Simulation summary

With r2SCAN, we obtain for GaAlB2P4 (Amm2) (-2% biaxial strain in the (001) plane) a lowest Γ-point phonon frequency excluding acoustic modes (imaginary reported as negative) of 109.0 cm-1.

Calculations on LuAlO3 (Imma, orthorhombic) with r2SCAN (remark: without LO-TO splitting) yield a maximum zone-center phonon frequency (no LO-TO splitting) of 776 cm-1.